Simulation summary

Crystal; Space group; Theory; Mean free path of electrons at 300 K [nm]
Li3NiNCl; Pmm2; phonons alone in PBEsol, at 300 K; 35.3
LiIn2; Cmcm; phonons alone in PBEsol, at 300 K; 8.1
Sc3TlN; Pm-3m; phonons alone in PBEsol, at 300 K; 10.5
Ti2MoTc; Fm-3m; phonons alone in PBEsol, at 300 K; 3.7
Y2GaI2; P-3m1; phonons alone in PBEsol, at 300 K; 5.0
Re2N; P63/mmc; phonons alone in r2SCAN, at 300 K; 5.9
Nb2ReTc; Fm-3m; phonons alone in r2SCAN, at 300 K; 38.0
Li2PtIn; F-43m; phonons alone in PBEsol, at 300 K; 11.2